Computed values

r²SCAN+U predicts that triclinic manganic carbonate (space group P$\bar{1}$) has a second-order elastic constant C$_{45}$ of 0.2 GPa, a second-order elastic constant C$_{46}$ of 0.5 GPa and a second-order elastic constant C$_{56}$ of 2.3 GPa.